First-principles data

TaCo4Ga3 [I4/mmm] / r2SCAN / magnetic moment per atom: 0.34 μB per atom